VASP (rev-vdW-DF2) gives ATO-framework SiO2 at T = 310 K and P = 1 bar (20% Xe, balance Kr, regeneration at 0.02 bar) a working capacity of 0.390 mmol/g.